r2SCAN+U predicts that the (110) surface of Bi2NiO6 in P42/mnm (remark: with the H2O split) has an adsorption energy of H₂O at a cation site of -1.81 eV and an adsorption energy difference (CO minus H₂O) at a metal or metalloid cation site of 1.38 eV.
r2SCAN+U predicts that a (101)-oriented monoclinic InV₃O₉ surface in C2/c has an adsorption energy of H₂O at a cation site of -1.13 eV.